DFT results

Compound & Space group & Method & Result \\
\hline
intermetallic TaWCo6 & No. 187 & r2SCAN & states at the Fermi level per eV per atom of its element (Ta 5d) 0.24; states at the Fermi level per eV per atom of its element (W 5d) 0.37; states at the Fermi level per eV per atom of its element (Co 3d) 0.52 \\
intermetallic Y3Ru2Ga3 & No. 63 & r2SCAN & mean Bader basin volume (Y) 16.7 Å³; mean Bader basin volume (Ru) 24.1 Å³; mean Bader basin volume (Ga) 21.2 Å³ \\
K2ZnPt2O6 (potassium zinc platinum oxide) & No. 12 & r2SCAN & mean Bader basin volume (K) 18.1 Å³; mean Bader basin volume (Zn) 9.2 Å³; mean Bader basin volume (Pt) 13.3 Å³; mean Bader basin volume (O) 12.9 Å³ \\
Ca2ZrPt3Si4 (calcium zirconium platinum silicide) & No. 115 & r2SCAN & volume 18.5 Å³/atom \\
intermetallic Ca4Cu2Zn3 & No. 12 & r2SCAN & reflectance (450 nm) 62 %; reflectance (550 nm) 66 %; reflectance (633 nm) 75 %; reflectance (650 nm) 75 % \\
intermetallic ScZr3Ru4 & No. 166 & r2SCAN & states at the Fermi level 0.26 per eV per atom \\
intermetallic Sc4CoCu2Al & No. 166 & r2SCAN & shear modulus 45.8 GPa; Young's modulus 117 GPa; Poisson ratio 0.28; density 4.73 g/cm³; hydrostatic bulk modulus 88.6 GPa; universal anisotropy index 0.57 \\
K2CuPu3O12 (potassium copper plutonium oxide) & No. 2 & r2SCAN+U & mean Bader charge (K) 0.90 e; mean Bader charge (Cu) 1.27 e; mean Bader charge (Pu) 2.76 e; mean Bader charge (O) -0.94 e \\
BaV8O21 (barium vanadium oxide) & No. 2 & r2SCAN & electron density of states mass 2.7 m_e; effective density of conduction states at 300 K 1.1e+20 per cm³; distance to the next conduction band 0.59 eV; hole mass 5.8 m_e; hole density of states mass 6.2 m_e; effective density of valence states at 300 K 3.9e+20 per cm³ \\
La3Pt3Ge & C2/m & r2SCAN & states at the Fermi level 0.73 per eV per atom \\
Li2FeGeO4 & No. 31 & r2SCAN+U & hole mass (along b) 24 m_e \\
Cs2PdRh2S4 (cesium palladium rhodium sulfide) & No. 69 & r2SCAN+rVV10 & net magnetic moment 0.00 μB/atom \\
Ti2IrZn & Cmcm & r2SCAN & states at the Fermi level per eV per atom of its element (Ti 3d) 1.26; states at the Fermi level per eV per atom of its element (Ir 5d) 0.41; states at the Fermi level per eV per atom of its element (Zn 3d) 0.016 \\
NaTl2PSe4 & No. 121 & r2SCAN+rVV10 & mean electron effective mass 0.90 m_e \\
CaAuZn2Si (calcium gold zinc silicide) & No. 107 & r2SCAN & field gradient Vzz (Ca) 2.10 ×10²¹ V/m²; field gradient's asymmetry (Ca) 0.00; quadrupole coupling size (Ca) 2.08 MHz; highest NQR line (Ca) 0.445 MHz; field gradient Vzz (Zn) 2.46 ×10²¹ V/m²; field gradient's asymmetry (Zn) 0.21 \\
Na2Dy2B2TeO10 & No. 14 & r2SCAN & elastic constant (C11) 167 GPa; elastic constant (C12) 86.5 GPa; elastic constant (C13) 65.1 GPa; elastic constant (C22) 196 GPa; elastic constant (C23) 67.6 GPa; elastic constant (C33) 203 GPa \\
C6H14Ge3N2O6 & No. 18 & r2SCAN+rVV10 & hole density of states mass 9.2 m_e; effective density of valence states at 300 K 7e+20 per cm³; distance to the next valence band 0.00 eV \\
Sc2GaGe (scandium gallium germanide) & No. 38 & r2SCAN & quadrupole coupling size (Ge) 23.7 MHz; highest NQR line (Ge) 3.96 MHz \\
SrPdP2O7 & No. 74 & r2SCAN & mean electron effective mass 5.50 m_e \\
MgSc6S8 (magnesium scandium sulfide) & No. 225 & r2SCAN & shear modulus 63.1 GPa; Young's modulus 155 GPa; Poisson ratio 0.22; density 3.26 g/cm³; hydrostatic bulk modulus 93.6 GPa; universal anisotropy index 0.50 \\
intermetallic Sr3Au2Zn4 & No. 12 & r2SCAN & resistivity times mean free path along worst axis 18.9 ×10⁻¹⁶ Ω m² \\
SrAu2In & R-3m & r2SCAN & states at Fermi level with spin-orbit coupling 0.43 per eV per atom \\
LaPt2Ga & Pnma & r2SCAN & unscreened plasma energy of free electrons 3.34 eV; least unscreened plasma energy over polarisations 3.03 eV; lowest plasmon 12.20 eV; plasmonic quality −ε1/ε2 at 633 nm 0.03; sunlight absorbed by an opaque piece 43 %; daylight through a 10 nm film 23 % \\
Sr3Rh7P2 (strontium rhodium phosphide) & No. 166 & r2SCAN & volume 18.1 Å³/atom \\